Computed values

| crystal | symmetry | method | shear modulus G [GPa] | elastic modulus [GPa] |
|---|---|---|---|---|
| Ta₂Mn | #139 | r2SCAN meta-GGA | 111 | 287 |
| Li₄Ag₄Au | #139 | r2SCAN meta-GGA | 22 | 60 |